DFT results

With DFT (r2SCAN), we obtain for barium cadmium niobate (Ba3CdNb2O9) in P-3m1 a K0 of 141 GPa.

With DFT (r2SCAN), we obtain for Y2CO in R-3m a K0 of 139 GPa.